DFT results

Q: What does r2SCAN+rVV10 give for antiperovskite Sr₃SbN in Pm3̄m, No. 221?
A: The bulk modulus is 52 GPa.

Task: estimate the the RPA on formation and cohesion (on r2SCAN's orbitals) result for C15 LaPt₂.
Answer: formation energy by the RPA -1.061 eV per atom

Task: estimate the r²SCAN result for SrZrO3 in Pnma.
Answer: electronic permittivity by r2SCAN 4.25

Q: What does r2SCAN+DMFT at 600 K with a fixed double counting give for MnIr4 in I4/m?
A: The magnetic ions' share of the states at the poorer edge of the gap by DMFT, taken as 0 if there is no gap or a wide band sets it is 0.00 %.

Q: What does HSE06 give for Na2HgTe2 in Ibam?
A: The calculated least direct gap is 1.70 eV and the calculated band gap with spin-orbit coupling is 1.04 eV.

Q: What does r²SCAN give for Hf5Co in Cmcm?
A: The formation energy is -0.03 eV/atom.

Q: What does r2SCAN with spin-orbit coupling give for cubic MgPdTe in F4̄3m, No. 216?
A: The inversion energy by r2SCAN (negative if inverted) is -1.41 eV.

Q: What does r²SCAN give for the (201) surface of Ti5Co in Cmcm (no spin)?
A: The surface energy is 2.02 J/m2.

Q: What does r²SCAN give for antiperovskite Ti3InC in Pm-3m?
A: The phonon-limited resistivity at 300 K is 43.1 μΩ cm.

Q: What does r²SCAN give for tetragonal TiV₃ in P4/nmm, No. 129?
A: The shear modulus is 49 GPa and the Young's modulus is 129 GPa.

Q: What does r²SCAN give for rhombohedral V₈Ga (21̄1̄3) in R3̄, No. 148?
A: The work function is 4.61 eV.

Q: What does r2SCAN+rVV10 give for the (110) surface of Cu2SiTe3 in Cc?
A: The surface energy is 0.50 J/m2.

Q: What does AFQMC on cohesion (with the RPA's size correction) give for KBa2IO6 in Fm-3m?
A: The cohesive energy by AFQMC is 4.23 eV per atom and the share of the cohesive energy that comes from correlation is 51 %.

Task: estimate the a photovoltaic cell's simulation (drift-diffusion, with HSE06's gap and AMSET on r2SCAN's bands) result for orthorhombic ordered Sb₂Se₁.₅S₁.₅ in Pmc2₁, No. 26 (remark: without piezoelectric scattering).
Answer: cell efficiency under the laser at 405 nm 32.6 %, fill factor under the laser at 405 nm 84 % and short-circuit current per watt under the laser at 405 nm 327 mA/W

Task: estimate the r²SCAN result for monoclinic Hf₂TiC₂ in C2/m, No. 12.
Answer: formation energy -0.87 eV/atom

Task: estimate the r2SCAN+rVV10 result for Sn2O3 in R-3.
Answer: density 5.64 g/cm³, energy above competing phases 85 meV/atom and cohesive energy 4.77 eV/atom

Q: What does diffusion Monte Carlo on cohesion (with LDA's fixed nodes) give for Si-wadeite (K₂Si₄O₉)?
A: The cohesive energy by diffusion Monte Carlo is 5.93 eV per atom.

Task: estimate the r²SCAN result for hexagonal HfSi₂ in P6₄22, No. 181.
Answer: net magnetic moment 0.00 μB/atom

Task: estimate the PBEsol+DMFT at 600 K with a fixed double counting result for MnCoAl5 in P4/mmm.
Answer: magnetic ions' share of the states at the poorer edge of the gap by DMFT, taken as 0 if there is no gap or a wide band sets it 0.00 %

Task: estimate the r2SCAN+rVV10 result for monoclinic Ba₂(O₂)F₂ in C2/m, No. 12.
Answer: shear modulus 31 GPa and Young's modulus 81 GPa

Q: What does a search for hops corrected in HSE06 (with a learned potential, which alone relaxed some or all structures) give for orthorhombic MgSiN₂ in Pna2₁, No. 33 (ion: Mg, by: vacancy, directions: 1)?
A: The migration barrier for Mg by vacancies along the easiest path, by HSE06 is 0.58 eV.

Task: estimate the r²SCAN result for Al2GeSe in I-42d.
Answer: volume 23.6 Å³/atom

Task: estimate the r²SCAN result for the (01-15) surface of Ag2ZrTeO6 in R-3 (remark: may be polar).
Answer: surface energy 1.22 J/m2

Task: estimate the HSE06 result for perovskite ScVO₃.
Answer: largest atomic moment 1.51 μB, magnetisation 0.00 T and lead of parallel spins over the best other order -2 meV per magnetic atom

Task: estimate the r²SCAN result for cubic Na₃SbTe₃ (1 0 0) in P2₁3, No. 198 (remark: perhaps lowered by a distortion).
Answer: surface energy 0.29 J/m2

Task: estimate the r²SCAN result for orthorhombic BaSbF₅ (1 0 1) in Pbcm, No. 57.
Answer: surface energy 0.36 J/m2

Q: What does r2SCAN+rVV10 give for stannite Cu₂HgSiTe₄?
A: The volume is 27.5 Å³/atom.

Q: What does G0W0's levels and their symmetry (from r2SCAN, with HSE06's spin-orbit coupling) give for FeAs2 in Pnnm (start: r²SCAN)?
A: The margin of the class by G0W0 is 1.48 eV and the inversion energy by G0W0 (negative if inverted) is 1.48 eV.

Q: What does derived from the RPA on the spins' coupling (on r2SCAN+U's orbitals) give for rhombohedral CaMn₂SnO₆ in R3, No. 146?
A: The lead of the best antiparallel order over parallel spins by the RPA is -6 meV per magnetic atom.

Q: What does r2SCAN, at 300 K with vibrations give for rhombohedral ordered PbTe₀.₅Se₀.₅ in R3̄m, No. 166?
A: The volume at 300 K with vibrations by r2SCAN is 32.85 Å³ per atom.

Q: What does r²SCAN give for monoclinic ordered Hf₀.₅Zr₀.₅O₂ in P2₁, No. 4?
A: The density is 8.20 g/cm³, the energy above competing phases is 19 meV/atom and the cohesive energy is 7.66 eV/atom.

Task: estimate the r²SCAN result for tetragonal CaNi₂GeSb in I4mm, No. 107.
Answer: density 6.41 g/cm³, energy above competing phases 60 meV/atom, cohesive energy 4.10 eV/atom and states at Fermi level 0.59 per eV per atom